DFT results

| Compound | Symmetry | Method | Energy of formation [eV per atom] |
|---|---|---|---|
| AgIn2AsS2 | #119 | HSEsol | -0.46 |
| Pb15TiO17 | #107 | r2SCAN | -1.44 |
| NaV3O7 | #59 | r²SCAN+U | -2.40 |
| Ti6Sn2As | P-62m | r2SCAN | -0.57 |